Computed values

formula	case	theory	remark	charge state stable throughout the band gap of amorphous In2O3 [e]
V_O + F near the interface of a-HfO2 on a-In2O3	distance from interface 1 into the amorphous In2O3: 2.4 Å	HISS	one site in one model; shallow levels aren't counted	1